Crystal; Space group; Case; Functional; Remark; Result; expt.
KCa2Cd2As3; No. 166; -; SevenNet-l3i5 (machine-learned potential); -; bulk modulus K 27 GPa; -
ZrGe2S2Se4; C2; -; rVV10; -; "mass per unit volume 4.760 g/cm3; average distance from each atom to its closest neighbor 2.565 Å; length of lattice vector a 6.499 Å; lattice parameter b 11.28 Å; c 5.877 Å; lattice parameter β (conventional cell) 93.02 deg"; -
Cu5Sb; No. 12; -; DFT-r2SCAN; -; cell volume per atom 13 Å³ per atom; -
PtAgCu6; No. 123; -; EAM (force field); without LO-TO splitting; highest Γ-point phonon frequency 247 cm-1; -
Cs2ZnCl2Br2; No. 139; -; r2SCAN+D3(BJ); -; formation enthalpy -1.9 eV/atom; -
ordered PbSi0.25Ge0.75; No. 156; -2.25% biaxial strain parallel to (10-10); SevenNet-0 (machine-learned potential); -; cell volume per atom 33 Å³ per atom; -
wurtzite BP; -; +3% strain along [11-20], no Poisson relaxation; GW (G₀W₀@HSE06); -; computed band gap 1.6 eV; unstrained BP (zincblende, F-43m): band gap 2.1 eV (300 K)
C2BiO3; No. 12; -; TPSSh; -; computed smallest direct gap 3.481 eV; -